DFT results

α-cristobalite SiO2(101) with 4.9 single silanols per nm², band of the antisymmetric C-H stretch of CH3 bonded to N (the higher in wavenumber of 2 such; 3 modes per cell) at the reacting site before the step O-Hf(C5H5)(NMe2)2* → O-HfH(C5H5)(NMe2)* + MeN=CH2 (earlier: HfCp(NMe2)3 binds at O-H and loses NMe2 as HNMe2), 1.6 nm² cell by DFT (PBEsol) → mean length of the stretching bonds 1.103 Å
Si(100)-(2×1) with 0.5 ML OH and 0.5 ML H (one of each on every dimer, OH all on one side of the row), band of the Si-H stretch of SiH bonded to three Si (4 modes per cell), in-plane cell area of 1.2 nm² by r²SCAN+rVV10 → mean length of the stretching bonds 1.494 Å, Cartesian force constant between the bond's two atoms (along the bond) 15.9 eV/Å²